Computed values

Compound & Symmetry & Theory & Result \\
\hline
Nb2RhW & P4/mmm, tetragonal & DFT-r2SCAN & states at the Fermi level 0.82 per eV per atom \\
Ag2La8Ru & C2/m, monoclinic & DFT-r2SCAN & interband ε2 (3 eV) 9.8; interband ε2 (5 eV) 4.7 \\
Li3ScSe6Y2 & C2/m, monoclinic & DFT-HSE06 & calculated least direct gap 2.86 eV; calculated band gap with spin-orbit coupling 2.17 eV; calculated least direct gap with spin-orbit coupling 2.83 eV \\
CoGe4Pt & R-3m, rhombohedral & DFT-r2SCAN & electrons per atom (filled shells, Ge 4p) 2.6; band centre from the Fermi level (filled shells, Ge 4p) -4.30 eV \\
AuBi2 & P-3m1, trigonal & r2SCAN+rVV10 & width of hyperbolic range 0.00 eV; mean interband ε2 from 800 to 2500 nm 68 \\
Al4La2Pd3Sn & P-4m2, tetragonal & DFT-r2SCAN & electrons per atom (filled shells, La 5d) 2.1; band centre from the Fermi level (filled shells, La 5d) -2.14 eV; electrons per atom (filled shells, La 4f) 0.1; band centre from the Fermi level (filled shells, La 4f) -1.75 eV; electrons per atom (filled shells, Pd 4d) 9.3; band centre from the Fermi level (filled shells, Pd 4d) -3.48 eV \\
Ag2Sc8Zn & C2/m, monoclinic & DFT-r2SCAN & elastic constant (C46) -1.1 GPa \\
Ru6Sc5Sn & Cmmm, orthorhombic & DFT-r2SCAN & interband ε2 (3 eV) 15; interband ε2 (5 eV) 14 \\
BiNiO6Rh & P42nm, tetragonal & r2SCAN+U & field gradient Vzz (Bi) 19.4 ×10²¹ V/m²; field gradient's asymmetry (Bi) 0.20; quadrupole coupling size (Bi) 198 MHz; highest NQR line (Bi) 32.9 MHz; field gradient Vzz (Ni) -1.13 ×10²¹ V/m²; field gradient's asymmetry (Ni) 0.34 \\
CuMg2InS4 & I-42m & DFT-r2SCAN & hole mass (in the ab plane) 1.8 m_e; hole mass (along c) 4.2 m_e \\
Mg2Zr & I4/mmm, tetragonal & DFT-r2SCAN & magnetic moment 0.00 μB/atom \\
Cl6H4NW & C2/c, monoclinic & r2SCAN+U+rVV10 & nearest neighbours (N–H) 1.02 Å; nearest neighbours (H–Cl) 2.32 Å; nearest neighbours (W–Cl) 2.32 Å \\
P2PuZn2 & P-3m1, trigonal & DFT-r2SCAN & states at Fermi level with spin-orbit coupling 0.15 per eV per atom \\
Ag2O12SrV4 & P4/nbm, tetragonal & DFT-r2SCAN & electrons per atom (filled shells, Ag 4d) 9.8; band centre from the valence band top (filled shells, Ag 4d) -1.39 eV; electrons per atom (filled shells, V 3d) 2.9; band centre from the valence band top (filled shells, V 3d) -4.15 eV; electrons per atom (filled shells, O 2p) 4.8; band centre from the valence band top (filled shells, O 2p) -3.29 eV \\
La2STe & R-3m, rhombohedral & r2SCAN+rVV10 & bulk modulus 71 GPa \\
BaCo2(PO4)2 & R-3 & r2SCAN+U & magnetisation 0.44 T \\
Au3Ga6Y2 & P-62m, hexagonal & DFT-r2SCAN & electrons per atom (filled shells, Ga 4p) 2.3; band centre from the Fermi level (filled shells, Ga 4p) -3.55 eV \\
EuHfRh2 & P4/mmm, tetragonal & DFT-r2SCAN & states at the Fermi level per eV per atom of its element (Eu 5d) 0.30; states at the Fermi level per eV per atom of its element (Eu 4f) 0.71; states at the Fermi level per eV per atom of its element (Hf 5d) 0.28; states at the Fermi level per eV per atom of its element (Rh 4d) 0.33 \\
RbHg2UCl6 & P-3m1 & r2SCAN+rVV10 & formation energy -1.60 eV/atom \\
C5H8BrIN2OS & P-1, triclinic & r2SCAN+rVV10 & electrons per atom (filled shells, N 2p) 3.5; band centre from the valence band top (filled shells, N 2p) -6.21 eV; electrons per atom (filled shells, S 3p) 4.0; band centre from the valence band top (filled shells, S 3p) -2.68 eV; electrons per atom (filled shells, I 5p) 4.8; band centre from the valence band top (filled shells, I 5p) -1.53 eV \\
LaBeH5 & Imm2 & DFT-r2SCAN & reflectance (450 nm) 24 %; reflectance (550 nm) 23 %; reflectance (633 nm) 22 %; reflectance (650 nm) 22 % \\
La4OP2Sb & Cmcm, orthorhombic & r2SCAN+rVV10 & volume 27.8 Å³/atom \\
Cu6O8Y & Fm-3m, cubic & DFT-r2SCAN & Curie Weiss temperature -143 K \\
BaFeGdNiO5 & P4mm, tetragonal & r2SCAN+U & electron mass (in the ab plane) 1.3 m_e; electron mass (along c) 0.73 m_e \\